Calculations on Ag2ClI [No. 166] with PBEsol (remark: doubtful: the gap is so narrow that the bands may be inverted) yield a me* of 0.18 mₑ.
With PET-OMAD-S (machine-learned potential), we obtain for Co2PdPtSi2 [No. 115] (under uniaxial strain of +4.5% in the [001] direction) a volume of 13.6 Å³ per atom.